DFT results

Crystal & Symmetry & Method & Remark & Computed smallest valence-to-conduction band separation at the same k-point [eV] \\
\hline
orthorhombic Ba$_{3}$Dy$_{2}$P$_{4}$S$_{16}$ & Pbcn, No. 60 & vdW-DF-cx & 4f levels left out & 2.26 \\